r2SCAN run on trigonal ZrNb3Ga2C2 (No. 156) finished: ΔHf = -0.66 eV per atom
r2SCAN+rVV10 run on triclinic CsLi2TcBr8 (No. 2) finished: ΔHf = -1.14 eV per atom
r2SCAN+rVV10 run on monoclinic CsRbHfTe3 (No. 15) finished: ΔHf = -1.17 eV per atom
r2SCAN run on triclinic Ca2(BO3)(OH)·H2O (No. 1) finished: ΔHf = -2.27 eV per atom
r2SCAN run on tetragonal CeOS (No. 129) finished: ΔHf = -2.94 eV per atom
r2SCAN+rVV10 run on RbCaInBr6 (P-31c) finished: ΔHf = -1.65 eV per atom
r2SCAN run on Sc2Ti4Cu3N3 (C2/c) finished: ΔHf = -1.09 eV per atom
r2SCAN run on Ni4InSb12 (Im-3) finished: ΔHf = -0.10 eV per atom
r2SCAN+rVV10 run on V2O5 (C2/m) finished: ΔHf = -2.49 eV per atom [measured: V2O5 (Pmmn): formation enthalpy -1556 kJ/mol (298 K)]
r2SCAN run on tetragonal Rh2In2Sn (No. 127) finished: ΔHf = -0.36 eV per atom
r2SCAN run on hexagonal ZrMnAs (No. 189) finished: ΔHf = -0.86 eV per atom
r2SCAN run on LiCa2Zn2P3 (P63/mmc) finished: ΔHf = -0.96 eV per atom
r2SCAN+U+rVV10 run on CaMn5Cl12 (C2/m) finished: ΔHf = -1.81 eV per atom
r2SCAN run on orthorhombic Mg5Pd6Pt (No. 71) finished: ΔHf = -0.67 eV per atom
r2SCAN+rVV10 run on triclinic C11H5F4NO (No. 2) finished: ΔHf = -0.47 eV per atom
r2SCAN run on NaTl2TmF6 (C2/m) finished: ΔHf = -3.17 eV per atom